Crystal & Space group & System & Method & Calculated band gap [eV] \\
\hline
tetragonal FePt2Zn & P4/mmm, #123 & - & N12 & 0.00 \\
cubic Ti3Ru & Fm-3m, #225 & at a pressure of 7.5 GPa & GGA-PBEsol & 0.00 \\